First-principles data

## tetragonal Ni2Pt2CoFeMn2 (P4mm), superlattice period 2 + 2
PBEsol results
total magnetic moment per atom: 1.69 μ_B/atom